α-cristobalite SiO2(101) with 4.9 single silanols per nm², O atom (in C6H21HfN3O4Ta; bonded to H and Ta; donating an H bond to O; one of 3 alike) of the adsorbed product of the step Ta-O-H* + Hf(NMe2)4 → Ta-O-Hf(NMe2)3* + HNMe2 (earlier: TaCl5 binds at O-H and loses Cl as HCl, then H2O replaces the grafted group's Cl with OH, releasing HCl (four times)), coverage 0.61 per nm² / r2SCAN ΔSCF on r2SCAN+rVV10 geometries (remark: its lab check passed, but had no case like this; the product may have lower forms) / oxygen 1s ionisation energy referred to the adsorbate-free surface's vacuum level after calibration against a single measured line: 536.77 eV / O 1s core-level shift with respect to the substrate line: -1.21 eV / initial-state O 1s chemical shift referenced to the substrate signal: -0.64 eV / ΔBE_final(O 1s) vs. substrate peak: -0.57 eV
amorphous In-Ga-Zn-O (In:Ga:Zn = 1:3:2), O atom (bonded to 1 Ga and 3 Zn at 1.87 to 1.98 Å), defect-free, quenched sample 1 / LAK on r2SCAN geometries (remark: such values missed their lab check; a learned potential made the glass) / oxygen-17 quadrupolar coupling C_Q: 2.05 MHz
a-InGaZnO₄ model prepared by cooling at 3 K/ps, Zn atom (bonded to 4 O at 1.90 to 2.08 Å), defect-free, quenched sample 5 / r2SCAN with semicore states (remark: such values missed their lab check; a learned potential made the glass) / ⁶⁷Zn quadrupolar coupling constant C_Q: -19.9 MHz
H_O (one H on an O site) in amorphous In-Ga-Zn oxide with In:Ga:Zn = 4:2:3, mean over sites / HSE06 (remark: a learned potential made the glass; not checked against measurements; leaves out levels buried in the valence band, so may be too shallow; some of its traps are shallow in r2SCAN, and may ionise in a larger cell) / occupied KS defect level relative to the CBM, charge state -1: -0.78 eV
non-crystalline In₂O₃, In atom (bonded to 6 O; 3.60 Å from the defect) at interstitial H (charge -1; as H on metal; nearest metals In at 1.8 Å, In at 1.9 Å, In at 3.2 Å, In at 3.3 Å and In at 3.4 Å) / r2SCAN (remark: such values missed their lab check, which had only other elements; a learned potential made the glass; usually not the lowest form at this charge; includes a lasting rearrangement of the glass) / indium-115 quadrupolar coupling C_Q: -250 MHz / quadrupolar asymmetry: 0.57
isolated system of one neutral gold atom and one neutral bismuth atom, lowest electronic state found, spin-unrestricted / scalar-relativistic ωB97M-V (remark: unlike r2SCAN's) / difference between the numbers of majority- and minority-spin electrons at 0.6 Å: 4
bare TiN(100) surface, tricarbonyl(2,3-dimethylbutadiene)ruthenium adsorbed on a full inhibitor layer of aniline (bound by aniline → C6H6N* + ½ H2; 4.5 per nm²), less one molecule per cell,, 1.78 nm² cell / optB88-vdW//r2SCAN+rVV10 (remark: not checked against measurements) / E_ads of the molecule (negative = bound): -0.69 eV
initially bare α-Al₂O₃(0001) slab carrying 2.9 adsorbed HBr per nm², 1.37 nm² cell / rev-vdW-DF2//r2SCAN+rVV10 / shift of the vacuum level from the unmodified surface, relative to the potential deep in the slab: 1.84 eV